## MgNaAgSnS₄ (space group I4̄, No. 82), +2.4% axial strain in the [001] direction
DFT-PBEsol results
strain-induced change in total energy: 0.904 meV atom⁻¹
σ (uniaxial, tension positive): 0.518 GPa

## BaRhGa (space group P4/nmm, No. 129)
DFT (r2SCAN) results
average volume per atom: 27.4 Å3/atom

## Mo₂Ru₃Ni (space group P6̄m2, No. 187)
DFT-PBEsol results
density of electronic states g(E) within roughly 0.2 eV on either side of the Fermi level: 1.147 states/eV per atom
spin polarization near the Fermi level: -9.58 %
G_VRH: 117.6 GPa
E_VRH: 310.1 GPa
elastic tensor component C11: 439.5 GPa
elastic tensor component C12: 220.9 GPa

## W3N (space group P6322)
hybrid DFT (HSE06) results
average volume per atom: 13.1 Å3/atom

## Mg₂Sn₄BiAs₃ (space group Cm, No. 8)
TASK results
density of electronic states g(E) within roughly 0.4 eV on either side of the Fermi level: 0.234 states/eV per atom

## RbMg₄P₂As (space group P4/mmm, No. 123)
PBEsol+D3(BJ) results
formation energy from the elements: -0.63 eV atom⁻¹

## Sc3Ru2Si (space group P4/mmm)
DFT-PBEsol results
elastic tensor component C33: 217.2 GPa
elastic tensor component C44: 69.54 GPa
intraband plasma frequency ωp (isotropic average): 4.909 eV
basal-plane Drude plasma energy ħω_p: 5.498 eV
unscreened plasma frequency along c: 3.443 eV
mean ρ0 × λ over crystal directions: 13.37 10⁻¹⁶ Ω m²

## B3N2P (space group I-4m2), +1.5% uniaxial strain along [100]
GFN1-xTB (tight binding) results
average volume per atom: 7.9 Å3/atom